[B3LYP] B4 zinc monoxide, at 8 GPa: computed band gap = 3.02 eV; vs expt.: ZnO (hexagonal, P63mc) at ambient pressure: band gap = 3.35 eV